monoclinic C12H10Cl2N2S2 in P21/c, no. 14 by r2SCAN+rVV10 → nearest-neighbour C–H distance 1.08 Å, nearest-neighbour C–N distance 1.27 Å, smallest carbon–carbon separation d_min 1.37 Å, nearest-neighbour C–Cl distance 1.71 Å, nearest-neighbour C–S distance 1.72 Å